Calculated properties

Task: estimate the GGA-PBEsol result for CoReAs2 (P63/mmc, no. 194).
Answer: ΔH_f 0.0 eV/atom

Task: estimate the r²SCAN result for Ta2Ir5RuGe4 (I4/mmm).
Answer: ΔH_f -0.3 eV/atom

Task: estimate the GGA-PBEsol result for Bi6O8Te (R-3, no. 148).
Answer: ΔH_f -1.1 eV/atom

Q: What does GGA-PBEsol give for Y2Pt4PbGa (P-31m, no. 162)?
A: The ΔH_f is -0.9 eV/atom.